Calculated properties

| compound | space group | functional | result |
|---|---|---|---|
| CsSbCl6 | R-3 | r2SCAN+rVV10 | effective hole mass m_h* along the direction of largest mass 8.69 m_e; energy separation to the next band at the valence band maximum 0.13 eV; minimum interband spacing to the next-higher band over near-edge electron states 3.78 eV; minimum energy spacing between the highest and second-highest valence bands near the band edge 0.00 eV; max(m_e*, m_h*) over all directions 8.69 m_e; heavier of the conduction- and valence-band DOS masses 15.13 m_e |
| Mg2Ga2O5 | #4 | r2SCAN | effective hole mass m_h* along the direction of largest mass 16.58 m_e; energy separation to the next band at the valence band maximum 0.04 eV; minimum interband spacing to the next-higher band over near-edge electron states 2.86 eV; minimum energy spacing between the highest and second-highest valence bands near the band edge 0.00 eV; abs(E_c↑ − E_c↓) 0.00 eV; energy separation between the VBM and the opposite-spin valence band edge 0.00 eV |
| β-NaFeO2-type magnesium silicon nitride | - | r2SCAN | effective hole mass m_h* along the direction of largest mass 3.16 m_e; energy separation to the next band at the valence band maximum 0.00 eV; minimum interband spacing to the next-higher band over near-edge electron states 1.09 eV; minimum energy spacing between the highest and second-highest valence bands near the band edge 0.00 eV |
| indium telluride chloride | #12 | r2SCAN+rVV10 | effective hole mass m_h* along the direction of largest mass 3.78 m_e; energy separation to the next band at the valence band maximum 0.44 eV; minimum interband spacing to the next-higher band over near-edge electron states 1.75 eV; minimum energy spacing between the highest and second-highest valence bands near the band edge 0.10 eV |
| Cr2Se2BrCl | Pmm2 | r2SCAN+rVV10 | effective hole mass m_h* along the direction of largest mass 12.24 m_e; energy separation to the next band at the valence band maximum 0.23 eV; minimum interband spacing to the next-higher band over near-edge electron states 0.01 eV; minimum energy spacing between the highest and second-highest valence bands near the band edge 0.15 eV |
| SrBe3O4 | #190 | r2SCAN | effective hole mass m_h* along the direction of largest mass 3.23 m_e; energy separation to the next band at the valence band maximum 0.00 eV; minimum interband spacing to the next-higher band over near-edge electron states 0.57 eV; minimum energy spacing between the highest and second-highest valence bands near the band edge 0.00 eV |
| silver monoiodide | #63 | r2SCAN+rVV10 | effective hole mass m_h* along the direction of largest mass 0.91 m_e; energy separation to the next band at the valence band maximum 0.51 eV; minimum interband spacing to the next-higher band over near-edge electron states 0.87 eV; minimum energy spacing between the highest and second-highest valence bands near the band edge 0.13 eV |
| double perovskite barium calcium tungsten oxide | #225 | r2SCAN | effective hole mass m_h* along the direction of largest mass 2.52 m_e; energy separation to the next band at the valence band maximum 0.00 eV; minimum interband spacing to the next-higher band over near-edge electron states 0.89 eV; minimum energy spacing between the highest and second-highest valence bands near the band edge 0.00 eV; abs(E_c↑ − E_c↓) 0.00 eV; energy separation between the VBM and the opposite-spin valence band edge 0.00 eV |